DFT results

According to DFT-LDA, a sheet of Hf$_{3}$SSe$_{5}$ (remark: doubtful: it includes the strain energy of another functional's geometry) has an E$_{mix}$ (reference: HfS$_{2}$ and HfSe$_{2}$ sheets of the same type) of -1.681 meV/atom.